RPBE run on Si substituting for Al at the Σ5 (210)[001] symmetric tilt grain boundary in CsCl-type RuAl, one solute atom per 1.19 nm² (remark: not checked against measurements) finished: Rice-Wang ΔW_sep per solute, most favorable free-surface site on either side of the fracture (< 0 embrittling) = 0.26 eV
r2SCAN run on fcc Cu Σ3(112)[1-10] symmetrical tilt grain boundary with Si solute, one solute per 0.63 nm² of boundary area (remark: only its sign was checked against measurements) finished: Rice-Wang ΔW_sep per solute, most favorable free-surface site on either side of the fracture (< 0 embrittling) = -0.26 eV, work of separation with solute minus that without, per area (solute at the most stable site of either fracture surface) = -0.07 J/m²
r2SCAN run on Pd segregated to the Σ3(110) twist grain boundary of bcc Mo, one solute per 0.84 nm² of boundary area (remark: only its sign was checked against measurements) finished: Rice-Wang ΔW_sep per solute, most favorable free-surface site on either side of the fracture (< 0 embrittling) = -0.86 eV, work of separation with solute minus that without, per area (solute at the most stable site of either fracture surface) = -0.16 J/m²
RPBE run on S-for-Si substitution at the Si-terminated CoSi2(111)/Ta-terminated TaN(0001) (WC-type) CSL interface, solute coverage 1 atom per 0.86 nm², 7:12 coincidence cell, 10.9° rotation, TaN strained -2.2% and -2.2% (remark: the same calculation in r2SCAN missed its lab check; an idealized interface, with no sites tried inside the TaN; the conductor would break within itself first) finished: Rice-Wang ΔW_sep per solute, solute retained on the cleaved CoSi2 surface (< 0 embrittling) = -0.98 eV
RPBE run on Ti-site W at the (113) twin boundary in the C54 phase of TiSi2, area per solute 0.72 nm², axis convention a < b < c (remark: not checked against measurements; the fracture surfaces are metastable) finished: Rice-Wang ΔW_sep per solute, most favorable free-surface site on either side of the fracture (< 0 embrittling) = -0.10 eV
PBEsol run on sigma-5 (210)[001] symmetric tilt grain boundary in fcc Al with Pb impurity, one solute per 0.89 nm² of boundary area (remark: only its sign in r2SCAN was checked against measurements) finished: Rice-Wang ΔW_sep per solute, most favorable free-surface site on either side of the fracture (< 0 embrittling) = -0.91 eV
PBEsol run on interstitial B at the Σ9 (221)[1-10] symmetric tilt grain boundary in fluorite CoSi2, one solute atom per 1.27 nm² (remark: not checked against measurements) finished: Rice-Wang change in work of separation per solute atom, solute left in its as-cleaved position (negative if embrittling) = -0.19 eV
r2SCAN run on C at the Cu(111)/Ta-terminated rock-salt TaN(111) coincidence interface, solute coverage 1 atom per 0.72 nm², 13:9 coincidence cell, 13.9° rotation, TaN strained -2.3% and -2.3% (remark: this method missed its lab check; an idealized interface, with no sites tried inside the TaN; the partner has distorted; the conductor would break within itself first) finished: Rice-Wang embrittlement energy per solute atom, signed negative for embrittlers and positive for cohesion enhancers, solute ending up on the Cu fracture surface = 1.75 eV, solute-induced change in work of separation, with the solute on the Cu side after fracture = 0.39 J/m²
r2SCAN run on Mo impurity at the Ru(0001)/Ti(0001) CSL interface, interfacial solute density of one atom per 1.01 nm², 16:13 surface cells in coincidence at 13.9°, titanium layer strained by 2.2% and 2.2% (remark: this method missed its lab check; an idealized interface, with no sites tried inside the Ti; the conductor would break within itself first) finished: Rice-Wang embrittlement energy per solute atom, signed negative for embrittlers and positive for cohesion enhancers, solute ending up on the Ru fracture surface = -0.33 eV, solute-induced change in work of separation, with the solute on the Ru side after fracture = -0.05 J/m²
r2SCAN run on Cl substituting for Si at the (114)[1-10] symmetric tilt grain boundary in C11b WSi2, one solute atom per 0.82 nm² (remark: not checked against measurements) finished: Rice-Wang ΔW_sep per solute, most favorable free-surface site on either side of the fracture (< 0 embrittling) = -3.85 eV, work of separation with solute minus that without, per area (solute at the most stable site of either fracture surface) = -0.76 J/m², segregation energy at the free surface for the solute in its preferred site on either fracture surface, zero at a substitutional site in bulk WSi2 (negative = segregates) = -5.95 eV
RPBE run on Zn at the Σ5 (310)[001] symmetric tilt grain boundary in fcc Rh, one solute atom per 0.91 nm² (remark: only its sign in r2SCAN was checked against measurements) finished: Rice-Wang ΔW_sep per solute, most favorable free-surface site on either side of the fracture (< 0 embrittling) = -0.75 eV
r2SCAN run on B-segregated Rh(111)/TiN(001) coincidence interface, solute coverage 1 atom per 1.00 nm², 16:11 coincidence cell, 4.3° rotation, TiN strained 2.4% and -0.8% (remark: this method missed its lab check; an idealized interface, with no sites tried inside the TiN; the host has moments that may be an artifact) finished: Rice-Wang ΔW_sep per solute, solute retained on the cleaved TiN surface (< 0 embrittling) = 2.92 eV, ΔW_sep (solute on the TiN fracture surface) = 0.47 J/m²
r2SCAN run on Ru substituting for Ni at the Σ3 (111)[1-10] symmetric tilt grain boundary in NiAl with the CsCl structure, one solute per 0.57 nm² of boundary area (remark: not checked against measurements) finished: Rice-Wang ΔW_sep per solute, most favorable free-surface site on either side of the fracture (< 0 embrittling) = 0.01 eV, work of separation with solute minus that without, per area (solute at the most stable site of either fracture surface) = 0.00 J/m², segregation energy at the free surface for the solute in its preferred site on either fracture surface, zero at a substitutional site in bulk NiAl (negative = segregates) = -0.17 eV
PBEsol run on H at the hcp Ru Σ7 (21-30)[0001] symmetric tilt GB, one solute per 0.61 nm² of boundary area (remark: only its sign in r2SCAN was checked against measurements; the host has moments that may be an artifact) finished: Rice-Wang change in work of separation per solute atom, solute left in its as-cleaved position (negative if embrittling) = -0.46 eV
r2SCAN run on thorium at the coherent interface between Ir(111) and Ru(0001), interfacial solute density of one atom per 0.77 nm², 1:1 surface cells in coincidence at 0°, ruthenium layer strained by 0.5% and 0.5% (remark: this method missed its lab check; an idealized interface, with no sites tried inside the Ru; the conductor would break within itself first) finished: Rice-Wang embrittlement energy per solute atom, signed negative for embrittlers and positive for cohesion enhancers, solute ending up on the Ru fracture surface = -2.68 eV, solute-induced change in work of separation, with the solute on the Ru side after fracture = -0.56 J/m²
PBEsol run on carbon atom occupying an interstitial hole at the (111) twin grain boundary in MnP-type NiSi, one solute per 1.14 nm² of boundary area (remark: not checked against measurements; the cut leaves faces that lie above the crystal's plain ones) finished: Rice-Wang change in work of separation per solute atom, solute left in its as-cleaved position (negative if embrittling) = 0.86 eV
r2SCAN run on C at the Σ3 (111)[1-10] symmetric tilt grain boundary in bcc Nb, one solute atom per 0.76 nm² (remark: only its sign was checked against measurements; a lower structure of the clean boundary exists; the host has moments that may be an artifact) finished: Rice-Wang ΔW_sep per solute, most favorable free-surface site on either side of the fracture (< 0 embrittling) = 0.55 eV, work of separation with solute minus that without, per area (solute at the most stable site of either fracture surface) = 0.12 J/m²
RPBE run on Cl at the Σ5 (001) twist grain boundary in fcc Ir, one solute per 0.74 nm² of boundary area (remark: only its sign in r2SCAN was checked against measurements) finished: Rice-Wang ΔW_sep per solute, most favorable free-surface site on either side of the fracture (< 0 embrittling) = -4.43 eV
RPBE run on S substituting for Mo at the coincidence interface of tetragonal MoSi2(110) with β-Si3N4(0001), solute coverage 1 atom per 0.53 nm², 3:1 coincidence cell, 29.9° rotation, Si3N4 strained 3.1% and 2.8% (remark: the same calculation in r2SCAN missed its lab check; an idealized interface, with no sites tried inside the Si3N4; the fracture surfaces are metastable) finished: Rice-Wang ΔW_sep per solute, solute retained on the cleaved MoSi2 surface (< 0 embrittling) = -1.44 eV
RPBE run on W substituting for Al at the Σ5 (310)[001] symmetric tilt grain boundary in CsCl-type IrAl, one solute atom per 0.85 nm² (remark: not checked against measurements) finished: Rice-Wang ΔW_sep per solute, most favorable free-surface site on either side of the fracture (< 0 embrittling) = 0.08 eV
PBEsol run on carbon at the coincidence-lattice interface between Cu(111) and the Al-terminated (0001) face of wurtzite-structure AlN, solute coverage 1 atom per 0.72 nm², 13:9 coincidence cell, 13.9° rotation, AlN strained -2.2% and -2.2% (remark: the same calculation in r2SCAN missed its lab check; an idealized interface, with no sites tried inside the AlN; the conductor would break within itself first) finished: Rice-Wang embrittlement energy per solute atom, signed negative for embrittlers and positive for cohesion enhancers, solute ending up on the Cu fracture surface = 0.28 eV
PBEsol run on As on the Si site at the coincidence interface between tetragonal MoSi2(110) and Ti-terminated TiN(111), solute coverage 1 atom per 0.71 nm², 4:9 coincidence cell, 0.1° rotation, TiN strained 0.9% and 0.6% (remark: the same calculation in r2SCAN missed its lab check; an idealized interface, with no sites tried inside the TiN; the conductor would break within itself first) finished: Rice-Wang ΔW_sep per solute, solute retained on the cleaved MoSi2 surface (< 0 embrittling) = -0.39 eV
RPBE run on Cl substituting for Ti at the coincidence interface of C54 TiSi2(001) with Ru(0001), 0.79 nm² of interface per impurity atom, 1:3 surface cell coincidence, in-plane misorientation 29.9°, Ru slab strained by 2% and 1.4%, a axis shortest and c axis longest (remark: the same calculation in r2SCAN missed its lab check; an idealized interface, with no sites tried inside the Ru; the conductor would break within itself first) finished: Rice-Wang embrittlement energy per solute atom, signed negative for embrittlers and positive for cohesion enhancers, solute ending up on the Ru fracture surface = -5.09 eV
r2SCAN run on interstitial F at the (101)[010] symmetric tilt grain boundary in θ-CuAl2, one solute atom per 0.92 nm² (remark: not checked against measurements; a lower structure of the clean boundary exists) finished: Rice-Wang ΔW_sep per solute, most favorable free-surface site on either side of the fracture (< 0 embrittling) = -0.67 eV, work of separation with solute minus that without, per area (solute at the most stable site of either fracture surface) = -0.12 J/m², FS segregation energy of the solute from an interstitial site in bulk CuAl2, minimum-energy site on either fracture surface (negative = bound) = -1.32 eV
r2SCAN run on N-segregated Ru(0001)/TiN(001) coincidence interface, solute coverage 1 atom per 1.01 nm², 16:11 coincidence cell, 4.3° rotation, TiN strained 3.1% and -0.2% (remark: this method missed its lab check; an idealized interface, with no sites tried inside the TiN) finished: Rice-Wang embrittlement energy per solute atom, signed negative for embrittlers and positive for cohesion enhancers, solute ending up on the Ru fracture surface = -1.92 eV, solute-induced change in work of separation, with the solute on the Ru side after fracture = -0.30 J/m²
rev-vdW-DF2 run on nitrogen at the coherent interface between copper (111) and bilayer hexagonal BN, solute coverage 1 atom per 0.66 nm², 1:1 coincidence cell, 0° rotation, BN strained 0.7% and 0.7% (remark: the same calculation in r2SCAN missed its lab check; an idealized interface, with no sites tried inside the BN) finished: Rice-Wang embrittlement energy per solute atom, signed negative for embrittlers and positive for cohesion enhancers, solute ending up on the Cu fracture surface = 0.18 eV
RPBE run on Al replacing Ni at the Σ5 (210) symmetric tilt boundary about [001] in fluorite-structured NiSi2, one solute per 1.30 nm² of boundary area (remark: not checked against measurements; the fracture surfaces are metastable; the cut leaves faces that lie above the crystal's plain ones) finished: Rice-Wang ΔW_sep per solute, most favorable free-surface site on either side of the fracture (< 0 embrittling) = -0.68 eV
PBEsol run on P at the Cu/TiN coincidence phase boundary with (111) planes facing each other and N-terminated TiN, solute coverage 1 atom per 0.66 nm², 4:3 coincidence cell, 30° rotation, TiN strained -2.4% and -2.4% (remark: the same calculation in r2SCAN missed its lab check; an idealized interface, with no sites tried inside the TiN) finished: Rice-Wang embrittlement energy per solute atom, signed negative for embrittlers and positive for cohesion enhancers, solute ending up on the Cu fracture surface = -0.54 eV
r2SCAN run on Si at the Cu(111)/Ta2N(0001) coincidence interface (trigonal Ta2N, Ta-terminated), solute coverage 1 atom per 0.72 nm², 13:9 coincidence cell, 13.9° rotation, Ta2N strained -1.2% and -1.2% (remark: this method missed its lab check; an idealized interface, with no sites tried inside the Ta2N; the conductor would break within itself first) finished: Rice-Wang ΔW_sep per solute, solute retained on the cleaved Ta2N surface (< 0 embrittling) = 0.07 eV, ΔW_sep (solute on the Ta2N fracture surface) = 0.02 J/m²
PBEsol run on Ti at the Ir/TiN coincidence interface (Ir(111) ∥ TiN(111), Ti-terminated), solute coverage 1 atom per 1.02 nm², 16:13 coincidence cell, 13.9° rotation, TiN strained 0.8% and 0.8% (remark: the same calculation in r2SCAN missed its lab check; an idealized interface, with no sites tried inside the TiN; the conductor would break within itself first) finished: Rice-Wang ΔW_sep per solute, solute retained on the cleaved TiN surface (< 0 embrittling) = 3.52 eV
PBEsol run on interstitial B at the metastable form of the coincidence interface of Al-terminated θ-CuAl2(001) with N-terminated WC-type TaN(0001), solute coverage 1 atom per 1.08 nm², 3:15 coincidence cell, 15° rotation, TaN strained 0.1% and -3.7% (remark: the same calculation in r2SCAN missed its lab check; an idealized interface, with no sites tried inside the TaN; the clean interface may be only metastable; a lower structure may exist; the fracture surfaces are metastable; the conductor would break within itself first) finished: Rice-Wang ΔW_sep per solute, solute retained on the cleaved CuAl2 surface (< 0 embrittling) = -0.21 eV
PBEsol run on interstitial H at the Si-terminated NiSi2(111) ∥ Ta-terminated WC-prototype TaN(0001) coincidence interface, solute coverage 1 atom per 0.88 nm², 7:12 coincidence cell, 10.9° rotation, TaN strained -1% and -1% (remark: the same calculation in r2SCAN missed its lab check; an idealized interface, with no sites tried inside the TaN; the conductor would break within itself first) finished: Rice-Wang ΔW_sep per solute, solute retained on the cleaved NiSi2 surface (< 0 embrittling) = 0.02 eV